Computed values

Calculations on CaLi₃Mg₂N₃ [R3m] with HSE06 hybrid DFT yield a calculated bandgap of 1.56 eV.
Calculations on Mo₃RbS₃ [P6₃/m] with HSE06 hybrid DFT yield a calculated bandgap of 0.00 eV.